Y substituting for Sc (next to 5 Sb and 1 Te) in Sc4Sb3Te (Cmmm) (1 in 16) was studied in DFT-r2SCAN, where its ΔE_sub equals -0.43 eV.

A N substitutional on C (site 1 of 4) in orthorhombic SnSi5C4Ge2 (Pmm2, #25) (1 of 16 replaced) was studied in DFT-HSE06, where its ΔE_sub equals 0.25 eV.

Within DFT-PBEsol, a Ga substitutional on Ge in orthorhombic Cr3GeC (Cmcm, #63) (1 of 6 replaced) is found to have a ΔE_sub of 0.21 eV.

A Sn substitutional on Bi in hexagonal K4Na2AsBi (P-6m2, #187) (1 of 4 replaced) was studied in BLYP (remark: doubtful: it includes the strain energy of another functional's geometry), where its ΔE_sub equals 1.31 eV.

In substituting for Ga in Hf2GaC (P63/mmc) (1 in 8) was studied in optB88-vdW (remark: doubtful: it includes the strain energy of another functional's geometry), where its ΔE_sub equals 0.46 eV.

A Ta substitutional on Zr in monoclinic ZrTiSe4 (P2/m, #10) (1 of 4 replaced) was studied in rVV10, where its ΔE_sub equals 1.69 eV.

A Co substitutional on Mo in monoclinic MoB (C2/c, #15) (1 of 14 replaced) was studied in DFT-HSE06, where its ΔE_sub equals 1.78 eV.

A Ga substitutional on Si (site 1 of 2) in trigonal NbTi2Si2C5 (P3m1, #156) (1 of 8 replaced) was studied in DFT-HSE06, where its ΔE_sub equals 0.72 eV.